Simulation summary

Crystal; Symmetry; Functional; Volume [Å³ per atom]
CoAl6; Fmmm, #69; EAM (force field); 15.8
Pd5Ni7; C2/m; MACE-MPA-0 (machine-learned potential); 13.0
NbAu6Ni; P4/mmm, #123; r2SCAN; 16.8
Mo3CAs; Cmcm, #63; PET-OMat-S (machine-learned potential); 13.8